{"formula": "tetragonal Cs1 K2 O4 Os1(100) slab", "sg": "I-4m2", "case": "slab thickness = 9.6 Å", "xc": "PBEsol", "near-Fermi-level density of states (DOS, window half-width ≈ 0.2 eV) [states/eV per atom]": 0.619, "spin polarisation in the vicinity of the Fermi level [%]": 97.67, "largest local magnetic moment (spin contribution) [Bohr magnetons]": 0.589}
{"formula": "hexagonal Pd1 Si1 Ti1(10-10) slab", "sg": "P-62m", "case": "slab thickness = 14.7 Å", "xc": "PBEsol", "near-Fermi-level density of states (DOS, window half-width ≈ 0.2 eV) [states/eV per atom]": 0.821}
{"formula": "ScAuCuGa", "sg": "F-43m", "case": "(110) surface, 4.5 Å film", "xc": "r2SCAN", "near-Fermi-level density of states (DOS, window half-width ≈ 0.2 eV) [states/eV per atom]": 0.454}
{"formula": "tetragonal Cu2 Se4 Si1(101) slab", "sg": "I-42m", "case": "slab thickness = 14.2 Å", "xc": "vdW-DF3-opt1", "near-Fermi-level density of states (DOS, window half-width ≈ 0.2 eV) [states/eV per atom]": 0.732}
{"formula": "trigonal Al1 Co1 Ir2(11-20) slab", "sg": "P3m1", "case": "slab thickness = 6.8 Å", "xc": "PBEsol", "near-Fermi-level density of states (DOS, window half-width ≈ 0.2 eV) [states/eV per atom]": 1.168, "spin polarisation in the vicinity of the Fermi level [%]": -23.58, "largest local magnetic moment (spin contribution) [Bohr magnetons]": 1.421}
{"formula": "tetragonal Ge2 La1 Ni1 Ru1(100) slab", "sg": "I-4m2", "case": "slab thickness = 12.2 Å", "xc": "PBEsol", "near-Fermi-level density of states (DOS, window half-width ≈ 0.2 eV) [states/eV per atom]": 0.508}
{"formula": "Au2Cu8Si", "case": "(100) film, about 13 Å thick (on the ordered crystal's own axes)", "xc": "GAM", "near-Fermi-level density of states (DOS, window half-width ≈ 0.2 eV) [states/eV per atom]": 0.284}
{"formula": "tetragonal Mg4 Sc1 Zn5(101) slab", "sg": "P4/mmm", "case": "slab thickness = 12.8 Å", "xc": "r2SCAN", "remark": "doubtful", "near-Fermi-level density of states (DOS, window half-width ≈ 0.2 eV) [states/eV per atom]": 0.455}
{"formula": "BaCuSn", "sg": "C2/m", "xc": "LDA", "near-Fermi-level density of states (DOS, window half-width ≈ 0.2 eV) [states/eV per atom]": 0.588}
{"formula": "C2 Nb2 Zr1", "case": "slab model of the (100) surface, ca. 10 Å thick, in the ordered crystal's own setting", "xc": "HISS", "near-Fermi-level density of states (DOS, window half-width ≈ 0.2 eV) [states/eV per atom]": 0.290}
{"formula": "trigonal Al6 Co1 Cu2 Rh1(11-20) slab", "sg": "P3m1", "case": "slab thickness = 8.1 Å", "xc": "r2SCAN", "remark": "doubtful", "near-Fermi-level density of states (DOS, window half-width ≈ 0.2 eV) [states/eV per atom]": 0.443}
{"formula": "Al4 Ge1 Pt1", "case": "slab model of the (101) surface, ca. 14 Å thick, in the ordered crystal's own setting", "xc": "PBEsol", "near-Fermi-level density of states (DOS, window half-width ≈ 0.2 eV) [states/eV per atom]": 0.256}